Simulation summary

compound  space group  system  method  Mn–H interatomic distance (most energetically favourable geometry identified) [Å]
CuAl2 (copper dialuminide)  I4/mcm  interstitial H paired with Mn substituting for Cu, θ phase, 96-atom host supercell  DFT (r2SCAN)  3.39